[harmonic transition-state theory on RPBE//rev-vdW-DF2] the reaction Sc(cyclo[C(CH2)CHCHCHCH])* → Sc* + cyclo[C(CH2)CHCHCHCH]* on Al/Sc-terminated Al3Sc(111) precovered with 12.1 N per nm², 1.16 nm² cell (remark: the surface itself rearranges; the layer rearranges into a higher form than its reference, and a lower one may exist; the layer rearranges into a lower form than its reference; the layer has a lower arrangement that the search missed; counts from the reactant's rearranged layer; the top may be too high, as its layer is in a higher form than the reactant's; may include a further rebuilding of the surface): log₁₀(k_−1/s⁻¹), reverse step, per site with θ = 1 for each reacting adsorbate, T = 300 °C = -11.0
[harmonic transition-state theory on optB88-vdW//rev-vdW-DF2] formation of Cl* and Si* from SiCl* on Si-terminated TiSi2(111) (Strukturbericht C54) (remark: the same calculation in rev-vdW-DF2 missed its lab check on barriers; the surface itself rearranges): log₁₀(k_−1/s⁻¹), reverse step, per site with θ = 1 for each reacting adsorbate, T = 300 °C = 9.5
[harmonic transition-state theory on optB88-vdW//rev-vdW-DF2] reaction Al(N(CH3)2)(acac)* → Al(N(CH3)2)* + acac* on Al-terminated θ-CuAl2(001), acac: acetylacetonate (remark: the same calculation in rev-vdW-DF2 missed its lab check on barriers; the surface itself rearranges; DFT didn't follow the whole path): log₁₀(k_−1/s⁻¹), reverse step, per site with θ = 1 for each reacting adsorbate, T = 300 °C = 7.2
[harmonic transition-state theory on RPBE//rev-vdW-DF2] splitting of an adsorbed H2 molecule into 2 H adatoms on Cl-precovered Mo(110), Cl coverage 5.3 nm⁻², 1.12 nm² cell: log₁₀(k_−1/s⁻¹), reverse step, per site with θ = 1 for each reacting adsorbate, T = 300 °C = 4.5, log10 γ (reaction probability per gas-phase collision with the surface, no blocking by the layer, 300 °C) = -3.6
[harmonic transition-state theory on rev-vdW-DF2] SiH2CH3* → SiHCH3* + H* on W(110) (remark: this method missed its lab check on barriers): log₁₀(k_−1/s⁻¹), reverse step, per site with θ = 1 for each reacting adsorbate, T = 300 °C = 9.1
[harmonic transition-state theory on RPBE//rev-vdW-DF2] SiClI* → SiI* + Cl* on the Si-terminated tetragonal MoSi2(112) surface (remark: the surface itself rearranges): log₁₀(k_−1/s⁻¹), reverse step, per site with θ = 1 for each reacting adsorbate, T = 300 °C = 5.8
[harmonic transition-state theory on RPBE//rev-vdW-DF2] splitting of SiCl3CH3* into co-products CH3* and SiCl3* on the (0001) face of ruthenium (remark: further bonds break past the saddle): log₁₀(k_−1/s⁻¹), reverse step, per site with θ = 1 for each reacting adsorbate, T = 300 °C = -3.4, log10 of the reaction probability per incident gas molecule at 300 °C = -16.1
[harmonic transition-state theory on RPBE//rev-vdW-DF2] SiI2CH2CHCH2* → CH2CHCH2* + SiI2* reaction on nickel-terminated δ-Ni2Si(100) (axes b < a < c) (remark: a bond is so stretched that an adsorbate may be little more than its pieces): log₁₀(k_−1/s⁻¹), reverse step, per site with θ = 1 for each reacting adsorbate, T = 300 °C = 6.5
[harmonic transition-state theory on rev-vdW-DF2] reaction Al(CH3)3* → Al(CH3)2* + CH3* on Al/Ni-terminated NiAl(110) precovered with 7.5 Cl per nm², 0.94 nm² cell (remark: this method missed its lab check on clean surfaces' barriers; the layer rearranges into a higher form than its reference, and a lower one may exist): log₁₀(k_−1/s⁻¹), reverse step, per site with θ = 1 for each reacting adsorbate, T = 300 °C = 1.6
[harmonic transition-state theory on RPBE//rev-vdW-DF2] the reaction CN* → C* + N* on Cu(111) (remark: the surface itself rearranges; a lower minimum than the products' lies just after the saddle): log₁₀(k_−1/s⁻¹), reverse step, per site with θ = 1 for each reacting adsorbate, T = 300 °C = 7.3
[harmonic transition-state theory on r²SCAN+rVV10//rev-vdW-DF2] reaction Hf(N(CH3)2)2N* → Hf(N(CH3)2)N* + N(CH3)2* on Hf/N-terminated HfN(100) (remark: the same calculation in rev-vdW-DF2 missed its lab check on barriers; the program warned about an electronic state; the saddle has no imaginary mode on a rigid slab): log₁₀(k_−1/s⁻¹), reverse step, per site with θ = 1 for each reacting adsorbate, T = 300 °C = 7.2
[harmonic transition-state theory on RPBE//rev-vdW-DF2] reaction Si(CH3)3(OC(CF3)(CHC(CF3)(O)))* → hfac* + Si(CH3)3* on Ir(111), hfac: hexafluoroacetylacetonate: log₁₀(k_−1/s⁻¹), reverse step, per site with θ = 1 for each reacting adsorbate, T = 300 °C = -0.2, log10 of the reaction probability per incident gas molecule at 300 °C = -26.6